| compound | symmetry | system | theory | remark | result |
|---|---|---|---|---|---|
| near-interfacial La atom occupying one Si site in a stack of SiO<sub>2</sub> on the polar planes of 4H-SiC | - | 3.0 Å into the amorphous SiO2 from interface 2, the C face, (000-1), of 4H-SiC against SiO2, at a site bonded to 1 C + 3 O, Fermi level at the VBM of 4H-SiC, against double hcp La and Si | r2SCAN | one site in one model; includes a wider rearrangement of the stack; not converged with the cell's size; not checked against measurements | ΔH<sub>f</sub> (q = +1) -0.22 eV |
| substitutional fluorine impurity (F_O) in low-density (4.75 g cm⁻³) amorphous InGaZnO<sub>4</sub> | - | at an O site originally bonded to Ga at 1.88 Å, Zn at 2.01 Å, In at 2.26 Å, In at 2.45 Å, Fermi level at the conduction band minimum, against ½F2 and ½O2 | HISS | a learned potential made the glass; not checked against measurements; one site in one model; includes a lasting rearrangement of the glass | charged-state formation energy (q = +1) -0.67 eV |
| bare wurtzite ZnO(10-10) | - | reaction SiH2Cl2 → SiH2Cl* + Cl* (dissociative adsorption), 1.34 nm² cell | r²SCAN+rVV10 | - | computed thin-slab band gap with surface states for the starting surface 1.23 eV |
| interstitial H in amorphous In-Hf-Zn oxide (In:Hf:Zn = 3:1:2) | - | - | HISS | a learned potential made the glass; not checked against measurements | standard deviation across defect sites of the +1/-1 thermodynamic transition level (non-hydride configurations excluded at charge -1) 0.23 eV |
| bilayer of GaSe-type Ga2SeTe (Te-Ga-Ga-Se from the bottom) on ZrSe2 midway between AbC AbbA and AbC BccB stacking | - | sites lettered from the bottom, anions in capitals, strained to a common lattice | HSE06-D3(BJ) on r²SCAN+rVV10 geometries | not checked against measurements; sensitive to the layer spacing, which this method didn't relax | energy relative to AbC AbbA stacking 38.49 meV per unit cell |
| β-Si<sub>3</sub>N<sub>4</sub>(0001) with surface densities of 6.0 nm⁻² for NH<sub>2</sub> and 6.0 nm⁻² for NH | - | band of the N-H stretch of weakly hydrogen-bonded NH bonded to Hf and Si (one mode per cell) at the reacting site after the step N-Hf(NH2)(NEtMe)2* + NH3 → N-Hf(NH2)2(NEtMe)* + HNEtMe (earlier: Hf(NEtMe)4 binds at N-H and loses NEtMe as HNEtMe, then NH3 replaces the grafted group's NEtMe with NH2, releasing HNEtMe), 1.5 nm² cell | PBEsol | not checked against measurements; the product may have lower forms | surface-normal component of the infrared intensity per cell 3.8 km/mol |
| cyclo[C(CHCH2)CH(O)CHCHCH] adsorbed on Rh(100) | - | - | rev-vdW-DF2 | - | net adsorbate charge (Bader partitioning of the electron density) -0.60 e; work function change upon adsorption at one adsorbate per 1.16 nm² -0.75 eV; highest harmonic wavenumber of the adsorbate 3073 cm^-1 |
| Sb-for-Si substitution at the Si-terminated CoSi<sub>2</sub>(111)/Ta-terminated TaN(0001) (WC-type) CSL interface | - | substituting on the most compressed Si site, one solute atom per 0.86 nm², matched at 7:12 surface cells, rotated by 10.9°, TaN strained by -2.2% and -2.2% | r2SCAN | not checked against measurements; an idealized interface, with no sites tried inside the TaN | segregation energy relative to a substitutional site in bulk CoSi<sub>2</sub> (negative = favorable segregation) 0.63 eV |
| clean AlN(10-10) slab | - | Si atom (bonded to 3 H and N) of intact adsorbed SiH3(NiPr2), coverage 1.08 per nm² | r²SCAN+rVV10 | at best metastable, as a reacted form is lower | length of the shortest silicon–hydrogen bond 1.46 Å; longest Si-H bond distance 1.51 Å; length of the Si–N bond 1.79 Å; height h above the top non-H atom of the adsorbate-free slab 2.6 Å |
| subsurface interstitial S under the Al/Co-terminated CoAl(110) surface | - | 1.5 S atoms/nm², most stable site 2.15 to 4.3 Å deep | rev-vdW-DF2 | magnetic, but relaxed without spin; metastable, as a structure with a displaced host atom lies lower | S height above the topmost atoms of the clean surface -2.96 Å; nearest S–Co separation 1.99 Å; nearest S–Al separation 2.17 Å; Bader charge on S -1.52 e |
| Si-terminated hexagonal MoSi<sub>2</sub>(10-11) with one Mo atom 2.4 Å below the surface replaced by Ir | - | - | rev-vdW-DF2 | this method missed its lab check on pure metals | ΔE<sub>sub</sub> (Ir from Ir(s), Mo to Mo(s)) -0.02 eV; solute segregation energy (zero at the corresponding site 4.6 Å deep, negative where this site is more stable) -0.64 eV |
| interstitial Ba atom in porous organosilicate glass (SiCOH) with two methyls per three Si atoms | - | charge +1, Fermi level at mid-gap, mean over cells' lowest sites | r2SCAN | not checked against measurements; the glass is a bond-switching model | E<sub>sol</sub> (ref. bulk Ba) -0.72 eV; solution energy relative to an isolated Ba atom -2.73 eV |
| Co at the coincidence-site interface joining Ir(111) to TiN(001) | - | one solute atom per 1.02 nm², matched at 16:11 surface cells, rotated by 4.3°, TiN strained by 3.6% and 0.3% | RPBE | not checked against measurements; an idealized interface, with no sites tried inside the TiN | minimum segregation energy over all sites, relative to a substitutional site in bulk Ir (negative if bound) -0.18 eV |
| bixbyite In2O3 | Ia-3 | Sn on In's site next to interstitial O, charge 0, spin 1/2, on the In site with 6 O at a mean 2.19 Å, about C1 symmetry, nucleus: O with 1 Sn at 2.08 Å, 2 In at 2.09 to 2.16 Å and 1 O at 2.14 Å, 2.14 Å from the atom with the most spin | r²SCAN on HSE06 geometries | this charge is never the stable one | nuclear quadrupole coupling constant of ¹⁷O -3.74 MHz; integrated spin magnetization in the atom's Voronoi volume 0.362 electrons |
| monoclinic HfO2 | P21/c | W on Hf's site next to interstitial H, charge 0, spin 1/2, about C1 symmetry, nucleus: O with 2 Hf at 2.04 to 2.14 Å, 1 W at 2.06 Å and 1 H at 2.07 Å, 2.06 Å from the atom with the most spin | r²SCAN on HSE06 geometries | in a test radical the isotropic part was over 25% off the all-electron value | ¹⁷O hyperfine coupling (A<sub>xx</sub> + A<sub>yy</sub> + A<sub>zz</sub>)/3 -2.18 MHz; ¹⁷O anisotropic hfi parameter (A∥ − a)/2 -5.35 MHz |
| zinc-blende indium monophosphide | F-43m | nitrogen atom occupying a phosphorus lattice site adjacent to an oxygen atom occupying a phosphorus lattice site (NP–OP), charge -1, atom: In with 1 N at 2.34 Å, 2 P at 2.73 Å and 1 O at 2.91 Å, 2.3 Å from the defect | HSE06 ΔSCF on r²SCAN geometries | such values missed their lab check, which had only other elements; one k-point can split like atoms by about 0.3 eV | binding-energy shift of the In 3d photoemission peak from its position in the defect-free material -0.94 eV |
| ceria (ceric oxide) | Fm-3m | silver in an interstitial position (Ag<sub>i</sub>) | r2SCAN | this charge state isn't settled | distance between Ag and its nearest neighbor O in the 0 charge state 2.40 Å |
| zinc-blende gallium monoarsenide | - | molybdenum atom occupying a gallium lattice site (MoGa), in its lowest form at each charge | HSE06 | - | isotropic elastic dipole in charge state +1 with the Fermi level at the VBM (positive for lattice expansion) 2.2 eV |
| cubic rocksalt (B1) AlN with lithium and phosphorus substituting 4.17% and 4.17% of the cations, respectively | - | stress-free, one quasi-random Al44Li2P2N48 cell | PBEsol | not checked against measurements | cell length a 4.042 Å |
| ordered Ga<sub>0.5</sub>Al<sub>0.5</sub>Sb | P-4m2 | tin atom occupying a gallium lattice site (SnGa), an ordered alloy, in the growth that favours it most, with chemical potentials relative to the elements of -0.01 eV for Sn and -0.41 eV for Ga | r²SCAN+rVV10 with HSE06 band edges | not checked against measurements | ΔE<sub>f</sub>(q = +1) with the Fermi energy at the VBM -0.28 eV; ΔE<sub>f</sub>(q = -1) with the Fermi energy at the VBM 2.33 eV; defect formation enthalpy with the Fermi energy at midgap 0.27 eV |
| theta-Al2O3 | C2/m | Mg on Al's site next to N on O's site, in its lowest form at each charge | HSE06 | not checked against measurements | lowest eigenvalue of the elastic dipole tensor in charge state 0 (positive for lattice expansion) -5.1 eV; intermediate principal elastic dipole component, charge 0 (sign convention: positive = expansive) 13.8 eV; largest eigenvalue of the defect force-dipole tensor at charge 0 (positive when the defect expands the lattice) 17.6 eV |
| SiO<sub>2</sub> on (001) silicon | - | Si dangling bond (backed by three Si, a centre of the Pb family) near the interface, 0.9 Å into the Si from interface 1, total charge 0, reaction: Si-F + H2O → Si-OH + HF | RPBE | one path at one site in one model; the products have a lower arrangement; not checked against measurements | E<sub>FS</sub> relative to isolated neutral passivated site + H<sub>2</sub>O(g) 0.91 eV |
| V_OH defect (one H inside an O vacancy) in amorphous SnO<sub>2</sub> | - | charge +1, with H bonded to Sn at 1.80 Å, Sn at 2.07 Å, and 2.58 Å from the nearest O | r2SCAN | a learned potential made the glass; this method's wavenumbers just missed their lab check | wavenumber of the stiffest harmonic H mode 1624 cm^-1; Bader charge of H -0.46 e |
| (100) TiO<sub>2</sub>/SnO<sub>2</sub> SL (anatase) | - | 2 and 2 cation planes in turn, stress-free, space group Pmna, the ideal anatase cell's axes | PBEsol on r²SCAN+rVV10 geometries | not checked against measurements | average Born effective charge of Ti along the a axis 5.12 e; mean Born effective charge Z*<sub>bb</sub> of Ti 5.82 e; mean cc component of the Born effective charge tensor of Ti 5.41 e; average Born effective charge of Sn along the a axis 4.98 e; mean Born effective charge Z*<sub>bb</sub> of Sn 4.18 e; mean cc component of the Born effective charge tensor of Sn 4.17 e |
| monoclinic ZrO2 | P21/c | Al on Zr's site next to interstitial H, charge +1, spin 1/2, about C1 symmetry, nucleus: Al with 6 O at 1.88 to 2.17 Å, part of the defect, 2.95 Å from the atom with the most spin | DD-PBE0 on HSE06 geometries | a lower, rearranged state exists; the isotropic part lacks core polarization | ²⁷Al Fermi contact coupling A<sub>iso</sub> -1.11 MHz; ²⁷Al dipolar hyperfine coupling b (A<sub>∥</sub> = a<sub>iso</sub> + 2b) 0.54 MHz |
| HI adsorbed on Ir(111) precovered with 1.9 (Cp) per nm² | - | 1.61 nm² cell | rev-vdW-DF2 | this method missed its lab check on clean surfaces; the layer rearranges into a lower form than its reference; an adsorbed state may be short-lived; the clean surface was searched harder than the layer; the clean surface's cell may differ in width; it binds differently on the clean surface | adsorption energy penalty vs. the clean surface (positive = weaker binding) 0.23 eV |
| Si(111), with one F on each top Si atom | - | etch step Cl2(g) → Cl (on a further Si) + Cl (on a further Si), with the surface's Si-Si and Si-Si parted, and Si-F formed (the first reaction of Cl2 near the Si-Si back bond of (*Si)SiF3; once the site has reacted with 2 F2), 1.15 nm² cell | HSE06-D3(BJ)//r²SCAN+rVV10 | r2SCAN+rVV10 missed its lab check on barriers; a ligand bridges two atoms, which the equation doesn't show; an adsorbed atom starts beneath the surface; another bond may react more easily | energy barrier for the reverse reaction 1.68 eV |
| amorphous silicon oxycarbide with 9% C and no H (modelled as Si42C10O64) | - | reaction Si-C + HBr → Si-Br + H-C of one molecule with one Si-C bond, at one 1.97 Å bond picked for a low transition state, with the attacked Si bonded to 2 O and 2 C, and the leaving C to 4 Si at angles of 84°, 104° and 129° to the bond | PBE0-D3(BJ) on r²SCAN+rVV10 geometries | barely checked against measurements; the glass is a bond-switching model; probably about 0.2 eV too low, to judge by coupled cluster on molecules | barrier height ΔE‡ relative to the infinitely separated molecule and glass 1.12 eV; activation energy relative to the molecule's lowest-energy state next to the bond 1.39 eV |
| amorphous gallium-zinc oxide (1:2 Ga:Zn) | - | O atom (of those within 4 Å) whose 1s level changes most at an O vacancy (charge 0) | LAK on r²SCAN geometries | such values missed their lab check; a learned potential made the glass; some sites include a lasting rearrangement of the glass | average magnitude of C_Q = e²qQ/h for ¹⁷O across 28 sites 3.37 MHz; minimum absolute nuclear quadrupole coupling constant C_Q of oxygen-17 among 28 sites 1.23 MHz; maximum magnitude of the ¹⁷O quadrupolar coupling constant C_Q over 28 sites 5.61 MHz; site-to-site variation in the absolute ¹⁷O quadrupole coupling constant C_Q (1σ, 28 sites) 1.15 MHz; absolute value of C_Q(¹⁷O), averaged over the 6 sites with 2 Ga + 1 Zn coordination 4.44 MHz; absolute value of C_Q(¹⁷O), averaged over the 5 sites with 1 Ga + 2 Zn coordination 4.12 MHz |
| ordered Ga<sub>0.875</sub>Al<sub>0.125</sub>As | F-43m | tin atom occupying a gallium lattice site (SnGa), an ordered alloy, on the 4a site with 4 As neighbours at a mean 2.46 Å | HSE06 + a hydrogenic model with r²SCAN's band mass | spin-orbit coupling matters here, and is left out; this method missed its lab check | transition level ε(+/0) measured from the VBM 1.48 eV; transition level ε(+/0) measured down from the CBM 0.00 eV |
| O vacancy in the vicinity of the a-SiO<sub>2</sub>/a-Al<sub>2</sub>O<sub>3</sub> interface | - | 0.5 Å into the amorphous Al2O3 from interface 2 | TASK | one site in one model; shallow levels aren't counted; includes a wider rearrangement of the stack; a lower structure may be missing | stable charge state at the a-Al<sub>2</sub>O<sub>3</sub> VBM 2 e; thermodynamically stable charge state for E<sub>F</sub> at the a-Al<sub>2</sub>O<sub>3</sub> CBM 0.00 e |
| wurtzite-structure Al<sub>0.75</sub>Sc<sub>0.25</sub>N containing 8.33 at.% zinc and 8.33 at.% titanium relative to total cations | - | stress-free, one quasi-random Al28Sc12Ti4Zn4N48 cell | HSE06 on r²SCAN+rVV10 geometries | this method missed its lab check | computed energy band gap (counting any defect levels) 2.85 eV |